Computed values

| compound | symmetry | case | theory | remark | result | measured |
|---|---|---|---|---|---|---|
| Ca2ZrTiO6 | Amm2, No. 38 | - | PBE | - | density 3.763 g/cm³; mean distance to the nearest neighbour 2.004 Å; lattice constant a 3.869 Å; lattice constant b 7.766 Å; mean distance from the Ca site to its 8 nearest neighbours 2.624 Å | - |
| Sr2MoCrO6 | P4/mmm, No. 123 | - | LDA | not the ground state | density of states within about 0.2 eV of the Fermi level 0.410 states/eV per atom; spin polarisation near the Fermi level 38.70 %; largest spin moment on one atom 2.036 μB | - |
| zinc-blende gallium(III) nitride | F-43m, No. 216 | -2.4% biaxial strain in the (110) plane | GW (G0W0@PBE) | - | calculated band gap 3.0 eV | unstrained GaN (zincblende, F-43m): band gap = 3.3 eV (extrapolated to 0 K) |
| zinc-blende SiGe | F-43m | at 3 GPa | LDA | - | calculated smallest direct gap 2.065 eV | - |